DFT results

[PBEsol] WGe₂ in I4/mmm, no. 139, (110) slab, 14.0 Å thick: ⟨dNN⟩ = 2.600 angstrom, slab thickness between the outermost nuclei = 11.92 angstrom, closest atom–atom distance = 2.537 angstrom
[r2SCAN+rVV10] AlGa₂AsSb₂ in Imm2, no. 44, (010) slab, 8.6 Å thick (remark: doubtful: it includes the strain energy of another functional's geometry): surface formation energy = 0.71 J m⁻²
[r2SCAN+rVV10] alpha-SnO: K0 = 44 GPa; vs measured: bulk modulus = 35 GPa
[HSE06] ordered Mg₀.₇₅Zn₀.₂₅O in C2/m, no. 12: calculated Eg = 4.81 eV